Calculated properties

Formula; Case; Functional; Remark; Result
COOH on F-precovered Mo(110) (7.1 F/nm²); simulation cell of 1.12 nm² in the surface plane; RPBE//rev-vdW-DF2; the same calculation in rev-vdW-DF2 missed its lab check on clean surfaces; "formation energy (against H2O(g), CH4(g) and H2(g)) 1.99 eV; change in adsorption energy from the clean surface (positive if weaker) 0.45 eV"
F_i in a-InGaZnO4 (quench rate 3 K/ps); site where it relaxes to a fluoride ion in the -1 charge state, F coordinated to Zn (1.89 Å) and Ga (2.09 Å), Fermi level at the CBM, relative to ½F2; DFT-r2SCAN; "a learned potential made the glass; not checked against measurements; one site in one model; includes a lasting rearrangement of the glass"; formation energy (charge -1) -2.74 eV
CH2CH2OH adsorbed on Ru(0001); -; RPBE//rev-vdW-DF2; the same calculation in rev-vdW-DF2 missed its lab check; formation energy (against CH4(g), H2O(g) and H2(g)) 2.50 eV